Simulation summary

| crystal | case | functional | remark | desorption energy of the etch product [eV] |
|---|---|---|---|---|
| (110) facet of ZnF$_{2}$ | reaction ZnCl2* → Zn vacancy + ZnCl2(g) at a top Zn atom (originally bonded to 5 F), in-plane supercell area: 1.65 nm2 | HSE06-D3(BJ)//r2SCAN+rVV10 | not checked against measurements; a state may be metastable | 2.82 |